Computed values

According to r2SCAN+U shifted to the HSE06 gap, samarium chromite (SmCrO₃) [Pnma] has a refractive index at long wavelengths of 2.12, an electronic permittivity of 4.51, a refractive index at 589 nm of 2.17, a birefringence at long wavelengths of 0.026, a birefringence at 589 nm of 0.029 and a Abbe number of 37.

According to r2SCAN+rVV10 shifted to the HSE06 gap, C13H9NO5 [P-1] has a refractive index at long wavelengths of 1.82, an electronic permittivity of 3.31, a refractive index at 589 nm of 1.89, a birefringence at long wavelengths of 0.533, a birefringence at 589 nm of 0.642 and a Abbe number of 14.

According to r2SCAN+U shifted to the HSE06 gap, VTaF₆ [R3̄m] has a refractive index at long wavelengths of 1.56, an electronic permittivity of 2.43, a refractive index at 589 nm of 1.67, a birefringence at long wavelengths of 0.010, a birefringence at 589 nm of 0.033 and an onset of direct absorption at 1 per μm of 2.30 eV.

At the r2SCAN shifted to the HSE06 gap level, GaGdGe₂O₇ [P2₁/c] shows a refractive index at long wavelengths of 1.84, an electronic permittivity of 3.40, a refractive index at 589 nm of 1.87, a birefringence at long wavelengths of 0.056, a birefringence at 589 nm of 0.058 and a Abbe number of 48.

According to r2SCAN+U shifted to the HSE06 gap, CuMg30CrO32 [P4/mmm] has a refractive index at long wavelengths of 1.71, an electronic permittivity of 2.94, a refractive index at 589 nm of 1.74, a birefringence at long wavelengths of 0.074, a birefringence at 589 nm of 0.107 and a Abbe number of 31.

At the r2SCAN+U shifted to the HSE06 gap level, KFe(SeO4)2 [C2/m] shows a refractive index at long wavelengths of 1.75, an electronic permittivity of 3.07, a refractive index at 589 nm of 1.79, a birefringence at long wavelengths of 0.013, a birefringence at 589 nm of 0.008 and a Abbe number of 25.

According to r2SCAN shifted to the HSE06 gap, CsLiTiO3 [Cmcm] has a refractive index at long wavelengths of 1.79, an electronic permittivity of 3.19, a refractive index at 589 nm of 1.82, a birefringence at long wavelengths of 0.085, a birefringence at 589 nm of 0.091 and a Abbe number of 37.

At the r2SCAN+U shifted to the HSE06 gap level, MoTaO₄ [Cmmm] shows a refractive index at long wavelengths of 2.37, an electronic permittivity of 5.61, a refractive index at 589 nm of 2.54, a birefringence at long wavelengths of 0.322, a birefringence at 589 nm of 0.449 and an onset of direct absorption at 1 per μm of 2.37 eV.

At the r2SCAN shifted to the HSE06 gap level, Re₃Tl₂S₆ [C2/c] shows a refractive index at long wavelengths of 3.16, an electronic permittivity of 9.96, a refractive index at 589 nm of 3.76, a birefringence at long wavelengths of 0.059, a birefringence at 589 nm of 0.100 and an onset of direct absorption at 1 per μm of 2.09 eV.

At the r2SCAN shifted to the HSE06 gap level, Sr2(HF)2(HF2)2(PF6)F [P4122] shows a refractive index at long wavelengths of 1.38, an electronic permittivity of 1.89, a refractive index at 589 nm of 1.38, a birefringence at long wavelengths of 0.021, a birefringence at 589 nm of 0.021 and a Abbe number of 130.

At the r2SCAN shifted to the HSE06 gap level, Cs₃TmP₂O₈ [P3̄m1] shows a refractive index at long wavelengths of 1.68, an electronic permittivity of 2.82, a refractive index at 589 nm of 1.70, a birefringence at long wavelengths of 0.027, a birefringence at 589 nm of 0.028 and a Abbe number of 65.

At the r2SCAN shifted to the HSE06 gap level, ScCuEuS₃ [Cmcm] shows a refractive index at long wavelengths of 2.84, an electronic permittivity of 8.09, a refractive index at 589 nm of 2.67, a birefringence at long wavelengths of 0.262, a birefringence at 589 nm of 0.361 and an onset of direct absorption at 1 per μm of 1.43 eV.

According to r2SCAN shifted to the HSE06 gap, CuZnS₂O₈ [C2/m] has a refractive index at long wavelengths of 1.71, an electronic permittivity of 2.94, a refractive index at 589 nm of 1.74, a birefringence at long wavelengths of 0.058, a birefringence at 589 nm of 0.069 and a Abbe number of 35.

At the r2SCAN shifted to the HSE06 gap level, tin(II) metaphosphate (SnP₂O₆) [Cc] shows a refractive index at long wavelengths of 1.63, an electronic permittivity of 2.66, a refractive index at 589 nm of 1.66, a birefringence at long wavelengths of 0.060, a birefringence at 589 nm of 0.066 and a Abbe number of 36.

At the r2SCAN+rVV10 shifted to the HSE06 gap level, C₁₂H₁₀O₂S₂ [P2₁/c] shows a refractive index at long wavelengths of 1.87, an electronic permittivity of 3.49, a refractive index at 589 nm of 1.94, a birefringence at long wavelengths of 0.263, a birefringence at 589 nm of 0.284 and a Abbe number of 16.

According to r2SCAN+rVV10 shifted to the HSE06 gap, GaCdBrCl₄ [C2/m] has a refractive index at long wavelengths of 1.66, an electronic permittivity of 2.76, a refractive index at 589 nm of 1.69, a birefringence at long wavelengths of 0.064, a birefringence at 589 nm of 0.069 and a Abbe number of 33.

At the r2SCAN shifted to the HSE06 gap + SOC level, K3Al2Bi3 [Cmcm] shows a refractive index at long wavelengths of 3.27, an electronic permittivity of 10.7, a refractive index at 589 nm of 3.51, a birefringence at long wavelengths of 0.843, a birefringence at 589 nm of 0.491 and an onset of direct absorption at 1 per μm of 0.83 eV.

At the r2SCAN+rVV10 shifted to the HSE06 gap level, AlTmS₃ [Ama2] shows a refractive index at long wavelengths of 2.18, an electronic permittivity of 4.74, a refractive index at 589 nm of 2.27, a birefringence at long wavelengths of 0.078, a birefringence at 589 nm of 0.090 and a Abbe number of 18.

According to r2SCAN+rVV10 shifted to the HSE06 gap, Ga₂AgRbBr₈ [P3̄] has a refractive index at long wavelengths of 1.88, an electronic permittivity of 3.52, a refractive index at 589 nm of 1.92, a birefringence at long wavelengths of 0.011, a birefringence at 589 nm of 0.013 and a Abbe number of 26.

At the r2SCAN+rVV10 shifted to the HSE06 gap level, MnCsSe₂ [Immm] shows a refractive index at long wavelengths of 3.07, an electronic permittivity of 9.45, a refractive index at 589 nm of 1.92, a birefringence at long wavelengths of 1.229, a birefringence at 589 nm of 0.718 and an onset of direct absorption at 1 per μm of 0.59 eV.

According to r2SCAN+U+rVV10 shifted to the HSE06 gap, TlAgMnCl4 [P21/m] has a refractive index at long wavelengths of 1.92, an electronic permittivity of 3.69, a refractive index at 589 nm of 1.97, a birefringence at long wavelengths of 0.077, a birefringence at 589 nm of 0.085 and a Abbe number of 28.

According to r2SCAN+U+rVV10 shifted to the HSE06 gap, V₃OF₁₁ [P1] has a refractive index at long wavelengths of 1.77, an electronic permittivity of 3.13, a refractive index at 589 nm of 1.82, a birefringence at long wavelengths of 0.245, a birefringence at 589 nm of 0.257 and a Abbe number of 19.

At the r2SCAN shifted to the HSE06 gap level, YLu₁₅O₂₄ [C2] shows a refractive index at long wavelengths of 1.93, an electronic permittivity of 3.71, a refractive index at 589 nm of 1.96, a birefringence at long wavelengths of 0.001, a birefringence at 589 nm of 0.001 and a Abbe number of 48.

At the r2SCAN+U shifted to the HSE06 gap level, WTaMg₂O₆ [R3] shows a refractive index at long wavelengths of 2.21, an electronic permittivity of 4.90, a refractive index at 589 nm of 2.46, a birefringence at long wavelengths of 0.020, a birefringence at 589 nm of 0.036 and an onset of direct absorption at 1 per μm of 2.41 eV.

At the r2SCAN shifted to the HSE06 gap + SOC level, ScBi₂Na₃Se₆ [C2/m] shows a refractive index at long wavelengths of 3.08, an electronic permittivity of 9.51, a refractive index at 589 nm of 4.51, a birefringence at long wavelengths of 0.423, a birefringence at 589 nm of 1.584 and an onset of direct absorption at 1 per μm of 1.93 eV.

According to r2SCAN+rVV10 shifted to the HSE06 gap, GeBrF [P2₁/m] has a refractive index at long wavelengths of 2.09, an electronic permittivity of 4.37, a refractive index at 589 nm of 2.19, a birefringence at long wavelengths of 0.435, a birefringence at 589 nm of 0.530 and a Abbe number of 14.

At the r2SCAN+rVV10 shifted to the HSE06 gap level, LuCsSe₂ [R3̄m] shows a refractive index at long wavelengths of 2.31, an electronic permittivity of 5.32, a refractive index at 589 nm of 2.44, a birefringence at long wavelengths of 0.057, a birefringence at 589 nm of 0.080 and a Abbe number of 12.

According to r2SCAN+rVV10 shifted to the HSE06 gap, C₂₄H₂₂N₄O₆ [P1̄] has a refractive index at long wavelengths of 1.91, an electronic permittivity of 3.64, a refractive index at 589 nm of 2.04, a birefringence at long wavelengths of 0.659, a birefringence at 589 nm of 0.885 and an onset of direct absorption at 1 per μm of 2.76 eV.

At the r2SCAN+rVV10 shifted to the HSE06 gap level, SnZnSbP [I2₁2₁2₁] shows a refractive index at long wavelengths of 3.68, an electronic permittivity of 13.5, a refractive index at 589 nm of 4.40, a birefringence at long wavelengths of 0.048, a birefringence at 589 nm of 0.202 and an onset of direct absorption at 1 per μm of 0.70 eV.

According to r2SCAN+rVV10 shifted to the HSE06 gap, ThBaTl₂S₄ [P2/m] has a refractive index at long wavelengths of 2.52, an electronic permittivity of 6.33, a refractive index at 589 nm of 2.72, a birefringence at long wavelengths of 0.089, a birefringence at 589 nm of 0.136 and an onset of direct absorption at 1 per μm of 2.65 eV.

At the r2SCAN shifted to the HSE06 gap level, NaAcS₂O₈ [P1̄] shows a refractive index at long wavelengths of 1.65, an electronic permittivity of 2.72, a refractive index at 589 nm of 1.66, a birefringence at long wavelengths of 0.034, a birefringence at 589 nm of 0.036 and a Abbe number of 79.

According to r2SCAN shifted to the HSE06 gap, VCdNaO₄ [Cmcm] has a refractive index at long wavelengths of 1.94, an electronic permittivity of 3.74, a refractive index at 589 nm of 1.98, a birefringence at long wavelengths of 0.084, a birefringence at 589 nm of 0.095 and a Abbe number of 27.